Computed values

We ran DFT (r2SCAN) on BeSiF6 (#148) and found that its cell volume per atom is 9.2 A^3/atom. When LiScPtCd (F-43m) is calculated with DFT (r2SCAN), the cell volume per atom is 17.3 A^3/atom. When CuY2LiTe4 (#160) is calculated with r2SCAN+rVV10, the cell volume per atom is 28.1 A^3/atom. When MnCaSrP2 (#9) is calculated with DFT (r2SCAN), the cell volume per atom is 23.8 A^3/atom. When Ir7TiB (#129) is calculated with DFT (PBE), the cell volume per atom is 13.9 A^3/atom. When CuRbSe (#129) is calculated with DFT (r2SCAN), the cell volume per atom is 24.8 A^3/atom. We ran r2SCAN+U on Rb2FeO3 (Fmmm) and found that its cell volume per atom is 20.6 A^3/atom. We ran DFT (r2SCAN) on Os2Ta4Ge3 (#46) and found that its cell volume per atom is 15.8 A^3/atom.